First-principles data

Within r²SCAN, Au1 Ga5 La1 (space group #123) is found to have a mean Bader effective charge QB of La of 1.29 e, a mean Bader effective charge QB of Au of -1.17 e and a mean Bader effective charge QB of Ga of -0.02 e.
Within r²SCAN, Mo5 V5 W2 (space group #12) is found to have a mean Bader effective charge QB of V of 0.62 e, a mean Bader effective charge QB of W of -0.68 e and a mean Bader effective charge QB of Mo of -0.35 e.
Co4 Ni1 Pt3 (space group #71) was studied in r²SCAN, where its mean Bader effective charge QB of Co equals 0.38 e, its mean Bader effective charge QB of Ni equals 0.36 e and its mean Bader effective charge QB of Pt equals -0.63 e.
Au5 Pd1 Sc6 (space group #65) was studied in r²SCAN, where its mean Bader effective charge QB of Sc equals 1.65 e, its mean Bader effective charge QB of Pd equals -1.44 e and its mean Bader effective charge QB of Au equals -1.69 e.
Within r2SCAN+rVV10, Pa1 Rb3 S8 (space group #121) is found to have a mean Bader effective charge QB of Rb of 0.84 e, a mean Bader effective charge QB of Pa of 2.29 e and a mean Bader effective charge QB of S of -0.60 e.
K2RuCl4F2 (space group C2/m) was studied in r²SCAN, where its mean Bader effective charge QB of K equals 0.89 e, its mean Bader effective charge QB of Ru equals 1.73 e, its mean Bader effective charge QB of Cl equals -0.56 e and its mean Bader effective charge QB of F equals -0.64 e.
Within r²SCAN, Cu1 Hf1 La1 (space group #129) is found to have a mean Bader effective charge QB of La of 0.50 e, a mean Bader effective charge QB of Hf of 0.82 e and a mean Bader effective charge QB of Cu of -1.25 e.
C7H6Br2N4Zn (space group #14) was studied in r2SCAN+rVV10, where its mean Bader effective charge QB of Zn equals 1.13 e, its mean Bader effective charge QB of C equals 0.52 e, its mean Bader effective charge QB of N equals -1.09 e, its mean Bader effective charge QB of H equals 0.14 e and its mean Bader effective charge QB of Br equals -0.64 e.
Within r²SCAN, Ag1 Ir1 S2 (space group #13) is found to have a mean Bader effective charge QB of Ag of 0.35 e, a mean Bader effective charge QB of Ir of 0.61 e and a mean Bader effective charge QB of S of -0.48 e.
La2 P1 Pd2 Sb1 (space group #187) was studied in r²SCAN, where its mean Bader effective charge QB of La equals 1.65 e, its mean Bader effective charge QB of Pd equals -0.73 e, its mean Bader effective charge QB of Sb equals -0.70 e and its mean Bader effective charge QB of P equals -1.14 e.
K2 O12 W3 Zr1 (space group #166) was studied in r²SCAN, where its mean Bader effective charge QB of K equals 0.92 e, its mean Bader effective charge QB of Zr equals 2.72 e, its mean Bader effective charge QB of W equals 3.20 e and its mean Bader effective charge QB of O equals -1.18 e.
Within r2SCAN+rVV10, C30H26N8NiO4S6 (space group #2) is found to have a mean Bader effective charge QB of Ni of 0.54 e, a mean Bader effective charge QB of C of 0.15 e, a mean Bader effective charge QB of O of -0.50 e, a mean Bader effective charge QB of N of -0.91 e, a mean Bader effective charge QB of H of 0.10 e and a mean Bader effective charge QB of S of 0.28 e.